the reaction IrCp(CO)2(g) + 9/4 H2(g) → Ir(s) + 3/4 CpH(g) + 2 CO(g) + 5/4 CH4(g) was studied in ωB97M(2) with measured sublimation enthalpies (remark: the same calculation in ωB97M-V missed its lab check), where its reaction enthalpy at 298 K equals 0.19 eV.

the reaction Ru(cymene)(chd)(g) + (CH3)3CNH2(g) → Ru(s) + C6H6(g) + 13/2 C2H4(g) + HCN(g) (chd: 1,3-cyclohexadiene, cymene: p-cymene) was studied in CCSD(T) with measured sublimation enthalpies, where its reaction enthalpy at 298 K equals 5.74 eV.

Within CCSD(T) with measured sublimation enthalpies and rev-vdW-DF2's formation energy of the solid, the overall reaction Ni(CH₂CHCH₂)₂(g) + 6 SiH₂Cl₂(g) = NiSi₂(s) + 4 SiHCl₃(g) + 2 CH₃CHCH₂(g) + 3 H₂(g) is found to have a reaction enthalpy at 298 K of -3.17 eV.

Within ωB97M-V with measured sublimation enthalpies and rev-vdW-DF2's formation energy of the solid, the reaction Ni(CH2CHCH2)2(g) + AlI3(g) → NiAl(s) + 3 C2H2(g) + 1/2 H2(g) + 3 HI(g) (remark: this method missed its lab check) is found to have a reaction enthalpy at 298 K of 6.24 eV.

the reaction Ni(iPr-dad)2(g) + SiCl4(g) + 2 H2(g) → NiSi(s) + 2 CH3C(CH2)NH2(g) + 2 CH2CNH(g) + 3 C2H4(g) + 4 HCl(g) (iPr-dad: 1,4-diisopropyl-1,4-diazabutadiene) was studied in ωB97M(2) with measured sublimation enthalpies and rev-vdW-DF2's formation energy of the solid (remark: the same calculation in ωB97M-V missed its lab check), where its reaction enthalpy at 298 K equals 7.94 eV.

Within ωB97M(2) with measured sublimation enthalpies and rev-vdW-DF2's formation energy of the solid, the reaction 3 Ir(acac)(CO)2(g) + 5 SiH4(g) → Ir3Si5(s) + 3 CH3C(O)CHCCH2(g) + 3/2 CO2(g) + 9/2 CO(g) + 10 H2(g) + 3/2 H2O(g) (acac: acetylacetonate) (remark: the same calculation in ωB97M-V missed its lab check) is found to have a reaction enthalpy at 298 K of 2.65 eV.

the reaction 5 Zn(C2H5)2(g) + MoF5(g) → Mo(s) + 5 Zn(C2H5)F(g) + 5 C2H4(g) + 5/2 H2(g) was studied in ωB97M-V with measured sublimation enthalpies (remark: this method missed its lab check), where its reaction enthalpy at 298 K equals 0.78 eV.

Within ωB97M(2) with measured sublimation enthalpies and rev-vdW-DF2's formation energy of the solid, the net reaction Mo(PF₃)₆(g) + 2SiHCl₃(g) + 2H₂(g) = MoSi₂(s) + 6PF₃(g) + 6HCl(g) (remark: the same calculation in ωB97M-V missed its lab check) is found to have a reaction enthalpy at 298 K of 5.99 eV.

the reaction NbCl₅(gas) + 13/4 SiH₂Cl₂(gas) ⟶ NbSi₂(solid) + 5/4 SiCl₄(gas) + 13/2 HCl(gas) was studied in ωB97M(2) with measured sublimation enthalpies and rev-vdW-DF2's formation energy of the solid (remark: the same calculation in ωB97M-V missed its lab check), where its reaction enthalpy at 298 K equals 1.70 eV.

the reaction 3 MoH2Cp2(g) + SiCl4(g) + 8 H2(g) → Mo3Si(s) + 3 CpH(g) + 15/2 C2H4(g) + 4 HCl(g) was studied in ωB97M-V with measured sublimation enthalpies and rev-vdW-DF2's formation energy of the solid (remark: this method missed its lab check), where its reaction enthalpy at 298 K equals 0.46 eV.

Within ωB97M(2) with measured sublimation enthalpies and rev-vdW-DF2's formation energy of the solid, the reaction 1/2 [CoCl2]2(g) + 6 SiH3Cl(g) → CoSi2(s) + 4 SiCl2(g) + 9 H2(g) (remark: the same calculation in ωB97M-V missed its lab check) is found to have a reaction enthalpy at 298 K of 2.40 eV.

the reaction 1/2 [RhCl(CO)2]2(g) + 3/2 H2O2(g) → Rh(s) + 2 CO2(g) + HCl(g) + H2O(g) was studied in ωB97M-V with measured sublimation enthalpies (remark: this method missed its lab check), where its reaction enthalpy at 298 K equals -5.67 eV.

the reaction Pt(CH3)2(CO)2(g) + SiH3N(CH3)2(g) → PtSi(s) + CH3NCH2(g) + 2 CO(g) + 2 H2(g) + 2 CH3(g) was studied in ωB97M(2) with measured sublimation enthalpies and rev-vdW-DF2's formation energy of the solid (remark: the same calculation in ωB97M-V missed its lab check), where its reaction enthalpy at 298 K equals 3.27 eV.

Within CCSD(T) with measured sublimation enthalpies and rev-vdW-DF2's formation energy of the solid, the reaction Al(N(CH3)2)3(g) + IrF6(g) + 3/2 H2(g) → IrAl(s) + 3 CH3NCH2(g) + 6 HF(g) is found to have a reaction enthalpy at 298 K of -5.66 eV.